Relaxed structures from a DFT study of Si at the Σ19 (331)[1-10] symmetric tilt grain boundary in fcc Al

They can include metastable forms and reference structures, such as a clean host or a free molecule. Learned potentials proposed many of the starting structures, and made any amorphous part.

A periodic cell (Al149Si), relaxed in r2SCAN with the first 25 atoms held:
150
Lattice="7.0616 -6.1562 0 7.0616 6.1562 0 0 0 28.4413" pbc="T T T"
Al 2.824 -1.581 0
Al 5.649 -1.581 0
Al 8.474 -1.581 0
Al 11.299 -1.581 0
Al 7.062 4.575 0
Al 1.412 0.631 1.297
Al 4.237 0.631 1.297
Al 7.062 0.631 1.297
Al 9.886 0.631 1.297
Al 12.711 0.631 1.297
Al 4.237 -3.211 1.921
Al 7.062 -3.211 1.921
Al 9.887 -3.211 1.921
Al 5.649 2.945 1.921
Al 8.474 2.945 1.921
Al 4.237 -3.211 26.52
Al 7.062 -3.211 26.52
Al 9.887 -3.211 26.52
Al 5.649 2.945 26.52
Al 8.474 2.945 26.52
Al 1.412 0.631 27.145
Al 4.237 0.631 27.145
Al 7.062 0.631 27.145
Al 9.886 0.631 27.145
Al 12.711 0.631 27.145
Al 2.826 -1.011 2.979
Al 5.652 -1.012 2.978
Al 8.477 -1.013 2.979
Al 11.302 -1.013 2.979
Al 7.064 5.144 2.98
Al 5.658 -4.842 3.932
Al 8.484 -4.842 3.932
Al 4.245 1.316 3.933
Al 7.071 1.316 3.932
Al 9.896 1.316 3.932
Al 4.247 -2.597 4.798
Al 7.074 -2.598 4.797
Al 9.898 -2.596 4.796
Al 5.661 3.559 4.797
Al 8.485 3.559 4.798
Al 2.842 -0.32 5.729
Al 5.664 -0.319 5.731
Al 8.491 -0.319 5.731
Al 11.316 -0.322 5.731
Al 7.078 5.837 5.731
Al 5.67 -4.199 6.673
Al 8.496 -4.198 6.672
Al 4.258 1.958 6.675
Al 7.083 1.959 6.677
Al 9.908 1.958 6.674
Al 4.264 -1.934 7.563
Al 7.088 -1.934 7.558
Al 9.913 -1.935 7.561
Al 5.676 4.22 7.562
Al 8.499 4.22 7.562
Al 7.092 -5.812 8.501
Al 2.857 0.345 8.503
Al 5.681 0.345 8.51
Al 8.504 0.345 8.51
Al 11.327 0.344 8.503
Al 5.685 -3.533 9.438
Al 8.51 -3.535 9.438
Al 4.274 2.621 9.439
Al 7.098 2.613 9.445
Al 9.92 2.62 9.445
Al 4.275 -1.288 10.301
Al 7.1 -1.297 10.296
Al 9.924 -1.286 10.301
Al 5.686 4.867 10.3
Al 8.514 4.869 10.3
Al 7.106 -5.12 11.252
Al 2.873 1.035 11.258
Al 5.703 1.029 11.27
Al 8.51 1.03 11.271
Al 11.337 1.036 11.259
Al 5.701 -2.908 12.305
Al 8.507 -2.908 12.306
Al 4.274 3.241 12.308
Al 7.106 3.242 12.3
Al 9.939 3.242 12.303
Si 7.108 -0.632 12.846
Al 1.464 -0.604 12.927
Al 4.311 -0.602 12.93
Al 9.904 -0.602 12.931
Al 12.752 -0.6 12.927
Al 7.111 -4.554 14.216
Al 2.871 1.599 14.213
Al 5.702 1.614 14.219
Al 8.527 1.615 14.218
Al 11.353 1.6 14.212
Al 7.112 -0.632 15.382
Al 1.46 -0.609 15.516
Al 4.278 -0.615 15.512
Al 9.943 -0.613 15.512
Al 12.764 -0.61 15.515
Al 5.695 -2.925 16.132
Al 8.52 -2.925 16.131
Al 4.287 3.226 16.141
Al 9.929 3.225 16.137
Al 7.109 3.234 16.151
Al 7.108 -5.121 17.192
Al 2.872 1.031 17.191
Al 5.708 1.017 17.166
Al 8.507 1.017 17.165
Al 11.343 1.032 17.188
Al 4.276 -1.294 18.141
Al 7.1 -1.288 18.102
Al 9.925 -1.294 18.142
Al 5.688 4.864 18.147
Al 8.512 4.864 18.147
Al 5.686 -3.536 19.002
Al 8.511 -3.535 19.004
Al 4.279 2.613 18.998
Al 7.098 2.614 19.003
Al 9.917 2.612 18.996
Al 7.093 -5.812 19.941
Al 2.857 0.343 19.94
Al 5.681 0.341 19.931
Al 8.502 0.34 19.93
Al 11.329 0.343 19.94
Al 4.261 -1.937 20.879
Al 7.088 -1.934 20.868
Al 9.914 -1.937 20.88
Al 5.676 4.218 20.88
Al 8.5 4.219 20.88
Al 5.671 -4.198 21.767
Al 8.496 -4.199 21.767
Al 4.26 1.955 21.766
Al 7.083 1.955 21.767
Al 9.906 1.956 21.765
Al 2.84 -0.321 22.71
Al 5.666 -0.322 22.707
Al 8.489 -0.323 22.706
Al 11.316 -0.322 22.711
Al 7.079 5.833 22.71
Al 4.248 -2.598 23.644
Al 7.073 -2.598 23.642
Al 9.898 -2.599 23.644
Al 5.66 3.557 23.644
Al 8.485 3.558 23.644
Al 5.659 -4.843 24.509
Al 8.483 -4.844 24.509
Al 4.246 1.313 24.508
Al 7.071 1.313 24.508
Al 9.895 1.314 24.508
Al 2.826 -1.012 25.464
Al 5.652 -1.011 25.461
Al 8.476 -1.013 25.462
Al 11.302 -1.013 25.463
Al 7.064 5.142 25.462

A periodic cell (Al150Si), relaxed in r2SCAN with the first 25 atoms held:
151
Lattice="7.0616 -6.1562 0 7.0616 6.1562 0 0 0 28.4413" pbc="T T T"
Al 2.824 -1.581 0
Al 5.649 -1.581 0
Al 8.474 -1.581 0
Al 11.299 -1.581 0
Al 7.062 4.575 0
Al 1.412 0.631 1.297
Al 4.237 0.631 1.297
Al 7.062 0.631 1.297
Al 9.886 0.631 1.297
Al 12.711 0.631 1.297
Al 4.237 -3.211 1.921
Al 7.062 -3.211 1.921
Al 9.887 -3.211 1.921
Al 5.649 2.945 1.921
Al 8.474 2.945 1.921
Al 4.237 -3.211 26.52
Al 7.062 -3.211 26.52
Al 9.887 -3.211 26.52
Al 5.649 2.945 26.52
Al 8.474 2.945 26.52
Al 1.412 0.631 27.145
Al 4.237 0.631 27.145
Al 7.062 0.631 27.145
Al 9.886 0.631 27.145
Al 12.711 0.631 27.145
Al 2.829 -1.015 2.961
Al 5.652 -1.013 2.962
Al 8.477 -1.013 2.964
Al 11.302 -1.013 2.965
Al 7.064 5.14 2.964
Al 5.658 -4.844 3.916
Al 8.485 -4.848 3.909
Al 4.25 1.311 3.916
Al 7.074 1.314 3.916
Al 9.898 1.313 3.916
Al 4.249 -2.599 4.772
Al 7.075 -2.599 4.764
Al 9.901 -2.601 4.769
Al 5.663 3.555 4.774
Al 8.486 3.556 4.774
Al 2.846 -0.328 5.699
Al 5.666 -0.323 5.698
Al 8.492 -0.323 5.7
Al 11.32 -0.321 5.7
Al 7.08 5.827 5.699
Al 5.674 -4.205 6.636
Al 8.5 -4.211 6.611
Al 4.263 1.951 6.635
Al 7.09 1.953 6.639
Al 9.908 1.954 6.642
Al 4.269 -1.946 7.522
Al 7.088 -1.935 7.506
Al 9.922 -1.936 7.51
Al 5.679 4.208 7.526
Al 8.504 4.215 7.529
Al 7.097 -5.832 8.449
Al 2.864 0.323 8.45
Al 5.68 0.344 8.456
Al 8.512 0.339 8.469
Al 11.34 0.344 8.457
Al 8.517 -3.57 9.285
Al 5.698 -3.543 9.382
Al 4.279 2.613 9.38
Al 7.109 2.613 9.393
Al 9.925 2.614 9.394
Al 7.096 -1.284 10.241
Al 9.947 -1.282 10.242
Al 4.281 -1.311 10.259
Al 5.693 4.85 10.259
Al 8.521 4.853 10.274
Al 7.104 -5.162 11.188
Al 2.888 0.993 11.193
Al 5.694 1.04 11.197
Al 8.529 1.02 11.218
Al 11.368 1.042 11.192
Al 8.524 -2.97 11.908
Al 5.705 -2.934 12.232
Al 4.292 3.226 12.234
Al 7.119 3.221 12.268
Al 9.942 3.222 12.27
Al 1.473 -0.596 12.919
Al 4.302 -0.624 12.913
Al 7.08 -0.576 12.89
Al 9.999 -0.555 12.888
Al 12.77 -0.62 12.911
Al 7.094 -4.568 14.221
Si 8.57 -2.241 14.221
Al 2.92 1.58 14.221
Al 5.715 1.619 14.221
Al 8.537 1.622 14.221
Al 11.359 1.619 14.221
Al 1.473 -0.596 15.523
Al 4.302 -0.624 15.528
Al 12.77 -0.62 15.53
Al 7.08 -0.576 15.552
Al 9.999 -0.555 15.554
Al 5.705 -2.934 16.21
Al 4.292 3.227 16.207
Al 7.119 3.221 16.173
Al 9.942 3.222 16.172
Al 8.524 -2.97 16.534
Al 2.888 0.993 17.249
Al 5.694 1.04 17.245
Al 8.529 1.02 17.224
Al 11.368 1.042 17.25
Al 7.104 -5.162 17.253
Al 4.281 -1.311 18.182
Al 7.096 -1.284 18.201
Al 9.946 -1.282 18.2
Al 5.693 4.85 18.182
Al 8.521 4.853 18.167
Al 7.109 2.613 19.049
Al 9.925 2.614 19.048
Al 5.698 -3.543 19.06
Al 4.279 2.613 19.062
Al 8.517 -3.57 19.157
Al 7.097 -5.832 19.992
Al 2.864 0.323 19.991
Al 5.68 0.344 19.986
Al 8.512 0.339 19.973
Al 11.34 0.344 19.984
Al 4.269 -1.946 20.919
Al 7.088 -1.935 20.935
Al 9.922 -1.936 20.932
Al 5.679 4.208 20.916
Al 8.504 4.215 20.913
Al 5.674 -4.205 21.805
Al 8.5 -4.211 21.831
Al 4.263 1.951 21.807
Al 7.09 1.954 21.802
Al 9.908 1.954 21.8
Al 2.846 -0.328 22.742
Al 5.666 -0.322 22.744
Al 8.492 -0.322 22.742
Al 11.32 -0.321 22.741
Al 7.08 5.827 22.742
Al 4.249 -2.599 23.67
Al 7.075 -2.599 23.678
Al 9.901 -2.601 23.673
Al 5.663 3.555 23.668
Al 8.486 3.557 23.668
Al 5.658 -4.844 24.525
Al 8.485 -4.848 24.532
Al 4.25 1.311 24.526
Al 7.074 1.314 24.526
Al 9.898 1.313 24.526
Al 2.829 -1.015 25.481
Al 5.652 -1.013 25.48
Al 8.477 -1.013 25.477
Al 11.302 -1.013 25.476
Al 7.064 5.14 25.477

A periodic cell (Al149Si), relaxed in r2SCAN with the first 25 atoms held:
150
Lattice="7.0616 -6.1562 0 7.0616 6.1562 0 0 0 28.4413" pbc="T T T"
Al 2.824 -1.581 0
Al 5.649 -1.581 0
Al 8.474 -1.581 0
Al 11.299 -1.581 0
Al 7.062 4.575 0
Al 1.412 0.631 1.297
Al 4.237 0.631 1.297
Al 7.062 0.631 1.297
Al 9.886 0.631 1.297
Al 12.711 0.631 1.297
Al 4.237 -3.211 1.921
Al 7.062 -3.211 1.921
Al 9.887 -3.211 1.921
Al 5.649 2.945 1.921
Al 8.474 2.945 1.921
Al 4.237 -3.211 26.52
Al 7.062 -3.211 26.52
Al 9.887 -3.211 26.52
Al 5.649 2.945 26.52
Al 8.474 2.945 26.52
Al 1.412 0.631 27.145
Al 4.237 0.631 27.145
Al 7.062 0.631 27.145
Al 9.886 0.631 27.145
Al 12.711 0.631 27.145
Al 2.827 -1.011 2.977
Al 5.651 -1.011 2.979
Al 8.477 -1.011 2.978
Al 11.301 -1.012 2.977
Al 7.064 5.144 2.977
Al 5.657 -4.842 3.932
Al 8.483 -4.84 3.931
Al 4.244 1.316 3.931
Al 7.07 1.317 3.931
Al 9.897 1.317 3.929
Al 4.248 -2.596 4.795
Al 7.072 -2.597 4.795
Al 9.897 -2.596 4.796
Al 5.66 3.559 4.795
Al 8.484 3.558 4.794
Al 2.84 -0.318 5.728
Al 5.664 -0.319 5.728
Al 8.489 -0.318 5.729
Al 11.313 -0.319 5.728
Al 7.077 5.837 5.725
Al 5.67 -4.195 6.673
Al 8.492 -4.195 6.674
Al 4.258 1.959 6.67
Al 7.081 1.955 6.671
Al 9.905 1.958 6.672
Al 4.264 -1.933 7.558
Al 7.085 -1.933 7.555
Al 9.907 -1.931 7.556
Al 5.673 4.222 7.556
Al 8.498 4.223 7.556
Al 7.09 -5.811 8.498
Al 2.854 0.345 8.501
Al 5.684 0.34 8.502
Al 8.496 0.339 8.503
Al 11.324 0.346 8.503
Al 5.691 -3.518 9.436
Al 8.493 -3.518 9.438
Al 4.264 2.623 9.43
Al 7.093 2.619 9.426
Al 9.924 2.623 9.428
Si 7.096 -1.286 10.232
Al 4.294 -1.293 10.292
Al 9.896 -1.291 10.291
Al 5.678 4.863 10.288
Al 8.513 4.863 10.289
Al 7.103 -5.128 11.24
Al 2.866 1.025 11.236
Al 5.694 1.034 11.236
Al 8.516 1.036 11.236
Al 11.338 1.028 11.238
Al 5.688 -2.94 12.3
Al 8.514 -2.941 12.298
Al 4.279 3.229 12.289
Al 7.101 3.235 12.29
Al 9.928 3.228 12.289
Al 7.106 -0.641 12.847
Al 1.461 -0.611 12.918
Al 4.292 -0.617 12.915
Al 9.919 -0.616 12.913
Al 12.749 -0.611 12.917
Al 7.109 -4.567 14.225
Al 2.873 1.595 14.214
Al 5.7 1.59 14.206
Al 8.515 1.588 14.206
Al 11.343 1.596 14.209
Al 1.458 -0.617 15.511
Al 4.278 -0.618 15.508
Al 7.105 -0.616 15.474
Al 9.934 -0.619 15.506
Al 12.755 -0.617 15.511
Al 5.69 -2.931 16.136
Al 8.516 -2.93 16.139
Al 4.282 3.22 16.135
Al 7.103 3.224 16.138
Al 9.925 3.221 16.135
Al 7.103 -5.131 17.192
Al 2.867 1.026 17.191
Al 5.693 1.023 17.184
Al 8.512 1.023 17.182
Al 11.339 1.025 17.19
Al 4.271 -1.298 18.143
Al 7.096 -1.297 18.13
Al 9.922 -1.299 18.142
Al 5.684 4.858 18.145
Al 8.509 4.859 18.145
Al 5.683 -3.542 19.005
Al 8.507 -3.542 19.006
Al 4.273 2.612 19.006
Al 7.094 2.613 19.002
Al 9.918 2.611 19.005
Al 7.09 -5.819 19.943
Al 2.853 0.339 19.941
Al 5.678 0.337 19.938
Al 8.5 0.337 19.937
Al 11.327 0.338 19.941
Al 4.261 -1.939 20.882
Al 7.086 -1.939 20.88
Al 9.911 -1.94 20.882
Al 5.674 4.215 20.882
Al 8.498 4.215 20.883
Al 5.669 -4.202 21.77
Al 8.494 -4.203 21.77
Al 4.257 1.953 21.769
Al 7.081 1.954 21.768
Al 9.905 1.953 21.77
Al 2.84 -0.324 22.712
Al 5.664 -0.324 22.71
Al 8.489 -0.324 22.711
Al 11.314 -0.325 22.712
Al 7.077 5.832 22.713
Al 4.247 -2.6 23.646
Al 7.072 -2.6 23.646
Al 9.897 -2.601 23.646
Al 5.659 3.555 23.646
Al 8.484 3.556 23.646
Al 5.657 -4.845 24.51
Al 8.483 -4.845 24.51
Al 4.245 1.311 24.51
Al 7.07 1.313 24.509
Al 9.894 1.312 24.509
Al 2.827 -1.013 25.464
Al 5.651 -1.012 25.463
Al 8.476 -1.012 25.463
Al 11.301 -1.014 25.465
Al 7.064 5.143 25.464

A periodic cell (Al149Si), relaxed in r2SCAN with the first 25 atoms held:
150
Lattice="7.0616 -6.1562 0 7.0616 6.1562 0 0 0 28.4413" pbc="T T T"
Al 2.824 -1.581 0
Al 5.649 -1.581 0
Al 8.474 -1.581 0
Al 11.299 -1.581 0
Al 7.062 4.575 0
Al 1.412 0.631 1.297
Al 4.237 0.631 1.297
Al 7.062 0.631 1.297
Al 9.886 0.631 1.297
Al 12.711 0.631 1.297
Al 4.237 -3.211 1.921
Al 7.062 -3.211 1.921
Al 9.887 -3.211 1.921
Al 5.649 2.945 1.921
Al 8.474 2.945 1.921
Al 4.237 -3.211 26.52
Al 7.062 -3.211 26.52
Al 9.887 -3.211 26.52
Al 5.649 2.945 26.52
Al 8.474 2.945 26.52
Al 1.412 0.631 27.145
Al 4.237 0.631 27.145
Al 7.062 0.631 27.145
Al 9.886 0.631 27.145
Al 12.711 0.631 27.145
Al 2.828 -1.013 2.976
Al 5.652 -1.012 2.976
Al 8.477 -1.012 2.977
Al 11.301 -1.012 2.977
Al 7.064 5.143 2.977
Al 5.659 -4.844 3.931
Al 8.485 -4.844 3.93
Al 4.248 1.313 3.929
Al 7.071 1.314 3.929
Al 9.896 1.315 3.93
Al 4.249 -2.598 4.791
Al 7.072 -2.599 4.792
Al 9.898 -2.6 4.792
Al 5.662 3.557 4.792
Al 8.486 3.557 4.792
Al 2.842 -0.324 5.726
Al 5.666 -0.324 5.724
Al 8.491 -0.321 5.723
Al 11.317 -0.323 5.726
Al 7.079 5.831 5.729
Al 5.673 -4.201 6.669
Al 8.496 -4.203 6.668
Al 4.26 1.953 6.668
Al 7.085 1.953 6.667
Al 9.908 1.953 6.668
Al 4.264 -1.94 7.556
Al 7.088 -1.939 7.551
Al 9.914 -1.939 7.551
Al 5.678 4.215 7.556
Al 8.501 4.215 7.554
Al 7.096 -5.815 8.499
Al 2.856 0.34 8.496
Al 5.682 0.339 8.492
Al 8.507 0.336 8.494
Al 11.33 0.338 8.5
Al 5.685 -3.547 9.429
Al 8.512 -3.54 9.421
Al 4.276 2.613 9.429
Al 7.101 2.608 9.434
Al 9.921 2.609 9.435
Al 4.271 -1.297 10.289
Al 7.1 -1.304 10.283
Al 9.93 -1.303 10.283
Al 5.692 4.862 10.291
Al 8.515 4.859 10.291
Al 7.117 -5.115 11.249
Al 2.863 1.041 11.25
Al 5.705 1.019 11.254
Al 8.522 1.004 11.255
Al 11.344 1.018 11.252
Si 8.517 -2.925 12.203
Al 5.7 -2.934 12.27
Al 4.28 3.224 12.269
Al 7.112 3.224 12.292
Al 9.934 3.222 12.293
Al 7.131 -0.674 12.923
Al 9.927 -0.671 12.923
Al 1.466 -0.607 12.926
Al 4.29 -0.616 12.921
Al 12.766 -0.616 12.921
Al 7.13 -4.517 14.193
Al 2.859 1.639 14.191
Al 5.698 1.597 14.204
Al 8.526 1.584 14.213
Al 11.356 1.595 14.201
Al 1.461 -0.597 15.516
Al 4.277 -0.597 15.512
Al 7.108 -0.603 15.514
Al 9.937 -0.604 15.513
Al 12.765 -0.596 15.512
Al 5.692 -2.923 16.135
Al 4.284 3.234 16.138
Al 7.107 3.233 16.135
Al 9.931 3.234 16.134
Al 8.519 -2.922 16.155
Al 7.105 -5.119 17.199
Al 2.871 1.036 17.2
Al 5.694 1.038 17.195
Al 8.52 1.037 17.191
Al 11.344 1.038 17.192
Al 4.274 -1.291 18.145
Al 7.097 -1.289 18.146
Al 9.925 -1.289 18.146
Al 5.689 4.866 18.145
Al 8.511 4.864 18.147
Al 5.684 -3.533 19.009
Al 8.509 -3.533 19.013
Al 4.273 2.621 19.011
Al 7.097 2.621 19.01
Al 9.922 2.621 19.009
Al 7.092 -5.812 19.944
Al 2.855 0.344 19.945
Al 5.679 0.345 19.943
Al 8.504 0.346 19.942
Al 11.329 0.345 19.944
Al 4.262 -1.933 20.886
Al 7.087 -1.934 20.886
Al 9.912 -1.934 20.886
Al 5.676 4.223 20.886
Al 8.5 4.223 20.886
Al 5.671 -4.197 21.771
Al 8.495 -4.198 21.773
Al 4.258 1.958 21.772
Al 7.083 1.957 21.772
Al 9.907 1.958 21.772
Al 2.841 -0.321 22.715
Al 5.665 -0.32 22.714
Al 8.49 -0.32 22.713
Al 11.315 -0.319 22.715
Al 7.078 5.835 22.714
Al 4.248 -2.596 23.648
Al 7.072 -2.597 23.648
Al 9.896 -2.597 23.649
Al 5.661 3.559 23.649
Al 8.485 3.558 23.649
Al 5.658 -4.841 24.511
Al 8.483 -4.842 24.511
Al 4.246 1.314 24.511
Al 7.071 1.314 24.511
Al 9.896 1.314 24.511
Al 2.828 -1.012 25.466
Al 5.651 -1.01 25.465
Al 8.476 -1.011 25.464
Al 11.301 -1.011 25.465
Al 7.064 5.145 25.464

A periodic cell (Al149Si), relaxed in r2SCAN with the first 25 atoms held:
150
Lattice="7.0616 -6.1562 0 7.0616 6.1562 0 0 0 28.4413" pbc="T T T"
Al 2.824 -1.581 0
Al 5.649 -1.581 0
Al 8.474 -1.581 0
Al 11.299 -1.581 0
Al 7.062 4.575 0
Al 1.412 0.631 1.297
Al 4.237 0.631 1.297
Al 7.062 0.631 1.297
Al 9.886 0.631 1.297
Al 12.711 0.631 1.297
Al 4.237 -3.211 1.921
Al 7.062 -3.211 1.921
Al 9.887 -3.211 1.921
Al 5.649 2.945 1.921
Al 8.474 2.945 1.921
Al 4.237 -3.211 26.52
Al 7.062 -3.211 26.52
Al 9.887 -3.211 26.52
Al 5.649 2.945 26.52
Al 8.474 2.945 26.52
Al 1.412 0.631 27.145
Al 4.237 0.631 27.145
Al 7.062 0.631 27.145
Al 9.886 0.631 27.145
Al 12.711 0.631 27.145
Al 2.829 -1.013 2.976
Al 5.652 -1.011 2.977
Al 8.477 -1.01 2.978
Al 11.301 -1.013 2.977
Al 7.065 5.144 2.978
Al 5.658 -4.843 3.932
Al 8.484 -4.844 3.931
Al 4.247 1.313 3.929
Al 7.071 1.313 3.931
Al 9.896 1.314 3.929
Al 4.249 -2.599 4.791
Al 7.073 -2.598 4.791
Al 9.898 -2.598 4.792
Al 5.66 3.558 4.793
Al 8.486 3.558 4.792
Al 2.844 -0.324 5.728
Al 5.667 -0.324 5.727
Al 8.491 -0.324 5.726
Al 11.315 -0.323 5.727
Al 7.079 5.834 5.732
Al 5.671 -4.201 6.671
Al 8.494 -4.201 6.671
Al 4.259 1.955 6.666
Al 7.083 1.955 6.666
Al 9.907 1.956 6.668
Al 4.266 -1.94 7.554
Al 7.09 -1.941 7.552
Al 9.911 -1.941 7.558
Al 5.678 4.22 7.554
Al 8.5 4.219 7.554
Al 7.093 -5.814 8.508
Al 2.857 0.34 8.492
Al 5.683 0.34 8.498
Al 8.504 0.34 8.498
Al 11.33 0.338 8.496
Al 5.691 -3.548 9.433
Al 8.508 -3.548 9.433
Al 4.275 2.619 9.429
Al 7.099 2.616 9.43
Al 9.92 2.618 9.429
Al 4.28 -1.297 10.292
Al 7.1 -1.299 10.29
Al 9.922 -1.297 10.294
Al 5.686 4.867 10.285
Al 8.51 4.867 10.287
Si 7.114 -5.124 11.215
Al 2.876 1.034 11.229
Al 5.697 1.033 11.247
Al 8.518 1.032 11.248
Al 11.341 1.033 11.23
Al 5.714 -2.96 12.284
Al 8.508 -2.958 12.285
Al 4.285 3.241 12.294
Al 9.931 3.239 12.293
Al 7.109 3.256 12.293
Al 1.445 -0.556 12.896
Al 4.286 -0.612 12.917
Al 7.111 -0.622 12.921
Al 9.94 -0.612 12.918
Al 12.782 -0.553 12.895
Al 2.872 1.611 14.212
Al 5.701 1.605 14.21
Al 8.526 1.608 14.21
Al 11.355 1.61 14.213
Al 7.114 -4.519 14.266
Al 1.46 -0.61 15.497
Al 4.284 -0.604 15.51
Al 7.11 -0.605 15.513
Al 9.937 -0.605 15.51
Al 12.758 -0.61 15.496
Al 4.284 3.232 16.142
Al 7.107 3.235 16.137
Al 9.931 3.233 16.145
Al 5.69 -2.913 16.163
Al 8.525 -2.914 16.163
Al 7.106 -5.128 17.189
Al 2.868 1.031 17.191
Al 5.694 1.035 17.193
Al 8.519 1.035 17.193
Al 11.344 1.032 17.191
Al 4.274 -1.288 18.148
Al 7.099 -1.288 18.149
Al 9.926 -1.289 18.149
Al 5.687 4.864 18.141
Al 8.512 4.864 18.141
Al 5.686 -3.537 19.009
Al 8.509 -3.538 19.01
Al 4.272 2.62 19.011
Al 7.098 2.62 19.009
Al 9.922 2.62 19.011
Al 7.092 -5.814 19.943
Al 2.855 0.343 19.944
Al 5.68 0.344 19.945
Al 8.504 0.344 19.945
Al 11.329 0.344 19.942
Al 4.263 -1.935 20.885
Al 7.087 -1.936 20.886
Al 9.912 -1.935 20.886
Al 5.675 4.221 20.884
Al 8.5 4.22 20.884
Al 5.67 -4.199 21.773
Al 8.495 -4.199 21.774
Al 4.258 1.957 21.772
Al 7.083 1.958 21.772
Al 9.907 1.958 21.772
Al 2.84 -0.322 22.714
Al 5.665 -0.321 22.713
Al 8.49 -0.321 22.714
Al 11.315 -0.322 22.714
Al 7.078 5.835 22.713
Al 4.247 -2.597 23.649
Al 7.072 -2.597 23.65
Al 9.897 -2.598 23.649
Al 5.66 3.558 23.648
Al 8.486 3.559 23.648
Al 5.658 -4.843 24.511
Al 8.483 -4.842 24.511
Al 4.245 1.313 24.511
Al 7.071 1.314 24.51
Al 9.895 1.314 24.511
Al 2.827 -1.012 25.465
Al 5.65 -1.011 25.465
Al 8.477 -1.011 25.465
Al 11.301 -1.012 25.464
Al 7.064 5.143 25.464

A periodic cell (Al149Si), relaxed in r2SCAN with the first 25 atoms held:
150
Lattice="7.0616 -6.1562 0 7.0616 6.1562 0 0 0 28.4413" pbc="T T T"
Al 2.824 -1.581 0
Al 5.649 -1.581 0
Al 8.474 -1.581 0
Al 11.299 -1.581 0
Al 7.062 4.575 0
Al 1.412 0.631 1.297
Al 4.237 0.631 1.297
Al 7.062 0.631 1.297
Al 9.886 0.631 1.297
Al 12.711 0.631 1.297
Al 4.237 -3.211 1.921
Al 7.062 -3.211 1.921
Al 9.887 -3.211 1.921
Al 5.649 2.945 1.921
Al 8.474 2.945 1.921
Al 4.237 -3.211 26.52
Al 7.062 -3.211 26.52
Al 9.887 -3.211 26.52
Al 5.649 2.945 26.52
Al 8.474 2.945 26.52
Al 1.412 0.631 27.145
Al 4.237 0.631 27.145
Al 7.062 0.631 27.145
Al 9.886 0.631 27.145
Al 12.711 0.631 27.145
Al 2.827 -1.013 2.978
Al 5.652 -1.011 2.978
Al 8.477 -1.012 2.976
Al 11.303 -1.012 2.978
Al 7.065 5.143 2.976
Al 5.66 -4.843 3.931
Al 8.484 -4.844 3.931
Al 4.247 1.311 3.931
Al 7.071 1.312 3.932
Al 9.896 1.313 3.931
Al 4.249 -2.598 4.793
Al 7.073 -2.6 4.793
Al 9.899 -2.599 4.792
Al 5.661 3.557 4.792
Al 8.487 3.557 4.794
Al 2.842 -0.322 5.728
Al 5.666 -0.322 5.727
Al 8.492 -0.322 5.728
Al 11.316 -0.322 5.729
Al 7.08 5.832 5.727
Al 5.671 -4.2 6.672
Al 8.496 -4.202 6.67
Al 4.261 1.954 6.669
Al 7.084 1.955 6.67
Al 9.908 1.956 6.669
Al 4.264 -1.937 7.555
Al 7.089 -1.935 7.554
Al 9.915 -1.937 7.554
Al 5.676 4.219 7.556
Al 8.501 4.22 7.556
Al 7.092 -5.819 8.497
Al 2.858 0.34 8.5
Al 5.681 0.34 8.497
Al 8.505 0.34 8.498
Al 11.33 0.341 8.502
Al 5.685 -3.537 9.43
Al 8.513 -3.536 9.429
Al 4.273 2.617 9.433
Al 7.1 2.616 9.429
Al 9.925 2.617 9.434
Al 4.278 -1.295 10.294
Al 7.101 -1.296 10.295
Al 9.924 -1.297 10.297
Al 5.686 4.859 10.297
Al 8.515 4.858 10.297
Al 7.108 -5.129 11.227
Al 5.695 1.033 11.248
Al 8.523 1.033 11.248
Al 2.867 1.035 11.252
Al 11.349 1.034 11.254
Al 5.71 -2.936 12.32
Al 8.509 -2.934 12.316
Al 4.277 3.232 12.311
Al 7.11 3.23 12.3
Al 9.938 3.231 12.315
Al 1.449 -0.596 12.928
Al 4.289 -0.61 12.926
Al 7.111 -0.603 12.924
Al 9.934 -0.611 12.926
Al 12.773 -0.597 12.928
Si 7.124 -4.474 14.217
Al 2.85 1.584 14.22
Al 5.697 1.6 14.221
Al 8.532 1.599 14.22
Al 11.38 1.58 14.22
Al 1.448 -0.592 15.512
Al 4.289 -0.609 15.515
Al 7.111 -0.603 15.516
Al 9.933 -0.61 15.515
Al 12.773 -0.594 15.513
Al 5.71 -2.936 16.121
Al 8.508 -2.934 16.124
Al 4.277 3.233 16.13
Al 7.109 3.232 16.139
Al 9.938 3.233 16.126
Al 7.107 -5.128 17.216
Al 2.867 1.037 17.188
Al 5.695 1.034 17.193
Al 8.522 1.035 17.192
Al 11.348 1.036 17.187
Al 4.278 -1.294 18.147
Al 7.101 -1.295 18.146
Al 9.924 -1.295 18.144
Al 5.686 4.861 18.144
Al 8.515 4.86 18.144
Al 5.685 -3.536 19.011
Al 8.513 -3.534 19.013
Al 4.273 2.618 19.008
Al 7.1 2.617 19.011
Al 9.925 2.618 19.007
Al 7.092 -5.818 19.944
Al 2.858 0.341 19.941
Al 5.681 0.342 19.944
Al 8.505 0.341 19.943
Al 11.33 0.342 19.939
Al 4.263 -1.936 20.886
Al 7.089 -1.934 20.887
Al 9.915 -1.935 20.888
Al 5.676 4.22 20.885
Al 8.501 4.22 20.885
Al 5.671 -4.199 21.77
Al 8.497 -4.201 21.771
Al 4.261 1.955 21.772
Al 7.084 1.956 21.772
Al 9.908 1.957 21.772
Al 2.842 -0.321 22.714
Al 5.666 -0.322 22.715
Al 8.492 -0.321 22.713
Al 11.316 -0.322 22.712
Al 7.08 5.833 22.715
Al 4.249 -2.598 23.648
Al 7.074 -2.599 23.648
Al 9.899 -2.598 23.649
Al 5.661 3.558 23.649
Al 8.487 3.558 23.647
Al 5.66 -4.842 24.51
Al 8.484 -4.843 24.511
Al 4.247 1.312 24.511
Al 7.071 1.313 24.51
Al 9.896 1.314 24.511
Al 2.827 -1.012 25.464
Al 5.652 -1.011 25.464
Al 8.477 -1.012 25.465
Al 11.303 -1.012 25.463
Al 7.065 5.143 25.465
